Computed values

## added oxygen atom in amorphous Ni50Zr50, in one cell, at the highest saddle of the easiest endless path, with nearby atoms Ni 1.92, Zr 2.05, Zr 2.09, Zr 2.45 Å away
r2SCAN results
remark: a learned potential made the glass
imaginary wavenumber of O with the host held fixed, lowest of its three modes: 144 1/cm
second-highest of the three vibrational frequencies of O in the frozen host: 390 1/cm
highest of the three normal-mode frequencies of oxygen in a rigid host: 544 1/cm